According to LDA+U, Sr2LaFe2RuO9 (space group P-3m1) (remark: doubtful: it includes the strain energy of another functional's geometry) has a Sr2LaFe3O9–Sr2LaRu3O9 mixing energy (P-3m1 endmembers as reference) of -24.38 meV/atom.